DFT-PBEsol predicts that CdSrBiAsO₆ (space group R3, #146) has a lowest optical-branch frequency at the BZ center (negative for an imaginary mode) of 93.24 cm^-1. MACE-MPA-0 (machine-learned potential) gives ZnTeO4 (space group P2/c) (+1.2% biaxial strain in the (010) plane) a lowest optical-branch frequency at the BZ center (negative for an imaginary mode) of 88.30 cm^-1. GFN1-xTB (tight binding) predicts that ordered In₀.₂₅Al₀.₂₅Ga₀.₅P (space group Amm2, #38) has a lowest optical-branch frequency at the BZ center (negative for an imaginary mode) of 55.83 cm^-1. DFT-PBEsol gives Cs₂GeP₂ (space group Ibam, #72) a lowest optical-branch frequency at the BZ center (negative for an imaginary mode) of 39.77 cm^-1, an average ε_∞ of 6.095 and a n_∞ (orientational average) of 2.469. PET-OMat-S (machine-learned potential) gives Mg₄PtCuGe₂ (space group P-6m2, #187) a lowest optical-branch frequency at the BZ center (negative for an imaginary mode) of 58.20 cm^-1. SevenNet-0 (machine-learned potential) gives Zr₂N₂Se (space group P6₃/mmc, #194) (external pressure of 4 GPa) a lowest optical-branch frequency at the BZ center (negative for an imaginary mode) of 57.47 cm^-1. CHGNet 0.3.0 (machine-learned potential) predicts that Pd2Cl5F3 (space group Cm) (-3.6% biaxial strain in the (001) plane, other dimensions held) has a lowest optical-branch frequency at the BZ center (negative for an imaginary mode) of -40.20 cm^-1. DFT-PBEsol predicts that Mn2CoGe (space group F-43m) (+1.5% uniaxial strain along [001]) (remark: doubtful) has a lowest optical-branch frequency at the BZ center (negative for an imaginary mode) of 212.4 cm^-1. DFT-r2SCAN gives Hf2GaN (space group P63/mmc) (+1% uniaxial strain along [1-100]) a lowest optical-branch frequency at the BZ center (negative for an imaginary mode) of 58.36 cm^-1. DFT-r2SCAN gives VGe (space group P2₁3, #198) a lowest optical-branch frequency at the BZ center (negative for an imaginary mode) of 122.3 cm^-1. PET-MAD-S 1.6 (machine-learned potential) gives GaAlPSb (space group R3m) a lowest optical-branch frequency at the BZ center (negative for an imaginary mode) of 74.18 cm^-1, a directionally averaged lattice thermal conductivity κ_L at 300 K of 29.47 W m-1 K-1, a lattice contribution to the thermal conductivity normal to the c axis at 300 K of 32.71 W m-1 K-1, a κ_L,c(300 K) of 22.99 W m-1 K-1 and an average κ_L at 300 K (isotopically pure) of 30.08 W m-1 K-1. DFT-PBEsol predicts that ScTaO4 (space group I41md) has a lowest optical-branch frequency at the BZ center (negative for an imaginary mode) of 91.53 cm^-1, an average ε_∞ of 5.270, a directionally averaged lattice thermal conductivity κ_L at 300 K of 9.006 W m-1 K-1, a lattice contribution to the thermal conductivity normal to the c axis at 300 K of 8.417 W m-1 K-1, a κ_L,c(300 K) of 10.18 W m-1 K-1 and an average κ_L at 300 K (isotopically pure) of 9.008 W m-1 K-1. rVV10 gives Ti₃TeSe₅ (space group P31m, #157) a lowest optical-branch frequency at the BZ center (negative for an imaginary mode) of 91.13 cm^-1. PET-OMAD-S (machine-learned potential) predicts that Rb2MgCdAs2 (space group P-4m2) has a lowest optical-branch frequency at the BZ center (negative for an imaginary mode) of 68.52 cm^-1. DFT-PBEsol gives low-pressure magnesium boronitride (biaxially strained by +1.6% in the (10-10) plane) a lowest optical-branch frequency at the BZ center (negative for an imaginary mode) of 53.15 cm^-1. DFT-HSE06 gives InGaPAs (space group R3m) (-4.5% biaxial strain in the (0001) plane) a lowest optical-branch frequency at the BZ center (negative for an imaginary mode) of 42.83 cm^-1.